First-principles data

Rb2GeClI3 [Immm]
functional: PET-MAD-S 1.6 (machine-learned potential)
elastic Debye temperature θ_D: 140.0 K

Zr4CoNi [Cmme]
functional: EAM (force field)
elastic Debye temperature θ_D: 283.9 K

Al5PAs4 [No. 44]
functional: PET-MAD-S 1.6 (machine-learned potential)
elastic Debye temperature θ_D: 406.0 K

InAl4PAs4 [No. 8]
functional: PET-OMAD-S+D3(BJ) (machine-learned potential)
elastic Debye temperature θ_D: 340.9 K